Simulation summary

corundum (alumina), (F_{O} + F_{O}) complex, charge -2, atom: Al with 3 O at 1.94 to 2.15 Å, 1.2 Å from the defect by r²SCAN ΔSCF (remark: such values missed their lab check, which had only other elements) => Al 2p core-level shift relative to the perfect crystal -2.23 eV, Al 2p BE shift due to initial-state effects, relative to the perfect lattice -1.39 eV, final-state term of the Al 2p CLS (referenced to the defect-free bulk) -0.84 eV
aluminum nitride, As_{N}, charge 0, atom: Al with 3 N at 1.87 to 1.88 Å and 1 As at 2.23 Å, 2.2 Å from the defect by PBEsol ΔSCF on r²SCAN geometries (remark: such values missed their lab check, which had only other elements) => Al 2p core-level shift relative to the perfect crystal -0.46 eV
amorphous Al2O3 on amorphous SiO2, Al atom (bonded to 1 F at 1.74 Å, 3 O at 1.76 to 2.09 Å and 1 Si at 2.40 Å; bonded to the added F; 2.2 Å into the amorphous Al2O3 from the interface) at an O vacancy with added F (charge -1; 1.1 Å into the amorphous Al2O3 from the interface) in a stack by r²SCAN ΔSCF on HSE06 geometries (remark: atoms' shifts narrowly missed their lab check; one small model of the interface; atoms move off their sites; the frozen core made Al's shifts 12% off in test molecules) => Al 2p core-level shift with respect to the mean binding energy in the interior of a-Al2O3 without the defect -1.35 eV